## interstitial O in amorphous InGaZnO4 of low density (5.24 g/cm³), at a site where it rests at charge 0 as a peroxide ion, with O bonded to In at 2.18 Å, In at 2.21 Å, and O bonded to Ga at 1.96 Å, In at 2.22 Å
HISS results
remark: a learned potential made the glass; not checked against measurements, and a related check on crystals missed; a single hole may be bound too weakly; one site in one model; a lower form of another sort isn't counted
E<sub>CBM</sub> - E(1-/0): 0.98 eV
E<sub>CBM</sub> - E(2-/1-): 2.44 eV
E(1-/0) - E<sub>VBM</sub>: 2.47 eV
E(2-/1-) - E<sub>VBM</sub>: 1.01 eV